Calculated properties

When SiH3CH3 adsorbed on Si-terminated IrSi(011) (axes b < a < c) precovered with 2.5 CH2CHCH2 per nm² (1.57 nm² cell) is calculated with r2SCAN+rVV10//rev-vdW-DF2 (remark: the same calculation in rev-vdW-DF2 missed its lab check on clean surfaces), the adsorption energy (negative if bound) is -0.31 eV.